DFT results

## pair of bare Cu(111) and, as its reference, amorphous SiO2 with 4.1 OH/nm², initial uptake of HfCl4 after the inhibitor 1-hexyne (100 Pa; a full layer wherever it stays), precursor at 10 Pa
transition-state theory on rev-vdW-DF2//r2SCAN+rVV10 (no better than guessing on published processes) results
remark: this method missed its lab check on sticking probabilities; first steps on ideal surfaces, not a film's selectivity; one patch of a glass that a learned potential made; the limits are for a further step that takes 1 s or no time; the slab has a lower form; this approach missed its lab check on selectivity; uptake on Cu(111) may be too low
lower bound on log10(r_uptake on Cu(111) / r_uptake on SiO2) at 150 °C: -8.7
upper bound for the uptake rate on Cu(111) relative to that on SiO2, as log10, at 150 °C: 0.1